Calculated properties

r2SCAN + spin-orbit coupling predicts that BaCu2SnSe4 (Ama2) has a valence spin splitting of 0.00 meV, a valence spin splitting coefficient α of 0.08 eV Å and a conduction spin splitting of 0.00 meV.